Simulation summary

Al3PAs2 in Imm2, no. 44 by PBE => calculated smallest direct gap 1.560 eV
orthorhombic PtSi, under biaxial strain of -4.5% in the (001) plane by RPBE => density of states within about 0.2 eV of the Fermi level 0.275 states/eV per atom